DFT results

ZrSn3S4Se4 [P3m1] by PBE+D3(BJ) → volume per atom 23.8 Å3/atom
BaSrHfTiO6 [F-43m], -2.25% biaxial strain in the (001) plane by r2SCANh → theoretical minimum vertical band gap 3.813 eV
KLaO6Ti2 [No. 123], +3% biaxial strain parallel to (100) by LDA (remark: doubtful) → reciprocal of the direction-averaged inverse hole effective mass 1.157 m0
cubic perovskite O3PbSn, starting from the Pm-3m structure by r2SCAN (remark: doubtful: it includes the strain energy of another functional's geometry) → formation energy from the elements -1.54 eV/atom
C7Si5 [No. 8], +1% biaxial strain parallel to (010) by PBEsol → volume per atom 10.6 Å3/atom
AsGaSe2Te, two-dimensional structure, constrained to the ScAsSe2Te lattice by HSE06 → theoretical minimum vertical band gap 1.562 eV
BiO6RbRu2 [No. 123] by optB86b-vdW (remark: doubtful: it includes the strain energy of another functional's geometry) → formation energy from the elements -1.28 eV/atom
AlAsGa2P2 [No. 156], -1.2% biaxial strain parallel to (0001) by PET-OMAD-S (machine-learned potential) → volume per atom 20.7 Å3/atom